Computed values

| formula | system | theory | remark | initial-state EB(defective) − EB(pristine) for C 1s, averaged over 2 atoms 2.8 Å from the defect center [eV] | ΔEB(C 1s) w.r.t. perfect bulk (initial-state approx., 1 atom, 2.9 Å from defect center) [eV] | carbon 1s initial-state chemical shift in binding energy, referenced to the perfect lattice and averaged over the 2 atoms in the lower-valued of 2 distinct sets lying 3.0 Å from the centre of the defect [eV] | initial-state C 1s core-level binding energy shift relative to the pristine crystal for an atom 3.0 Å from the defect center (higher value of 2 inequivalent site types at that distance) [eV] | ΔEB(C 1s) w.r.t. perfect bulk (initial-state approx., 1 atom, 3.1 Å from defect center) [eV] | ΔEB(C 1s) w.r.t. perfect bulk (initial-state approx., 1 atom, 4.2 Å from defect center) [eV] |
|---|---|---|---|---|---|---|---|---|---|
| cubic diamond (C) | complex of substitutional N and substitutional Ge (NC–GeC), charge state -1 | r²SCAN | such values missed their lab check | -1.29 | -0.86 | -0.80 | -0.64 | -1.09 | -1.07 |